{"compound": "Cu3NiPt2", "space_group": "I41/amd", "system": "(001)-oriented surface, 16.5 Å film", "method": "HSE06", "DOS near EF (about ±0.2 eV) [states/eV per atom]": 0.431}
{"compound": "Sn5In2", "space_group": "Immm", "system": "(100)-oriented surface, 8.4 Å film", "method": "PBEsol", "remark": "doubtful: the cell's symmetry or starting geometry may have kept it from a lower structure", "distance between the top and bottom atomic planes of the slab [Å]": 6.968}